Simulation summary

Q: What does r2SCAN give for CsMnCu3Au4 [Cm]?
A: The volume per atom is 20.8 Å³ per atom.

Task: estimate the r2SCAN+rVV10 result for orthorhombic Rb2NiO3 [Cmcm].
Answer: theoretical density 4.79 g/cm³ and cohesive energy 3.78 eV/atom